First-principles data

1. Ba3VO5 [I4/mcm], neutral Ba interstitial, 36-atom cell: r2SCAN net spin magnetization integrated over the cell 6 Bohr magnetons, largest single-site spin moment (m_max) 1.331 Bohr magnetons
2. akimotoite (MgO₃Si) [R-3], point defect Rh_Mg, on 1 of 14 sublattice sites: r2SCAN net spin magnetization integrated over the cell 1 Bohr magnetons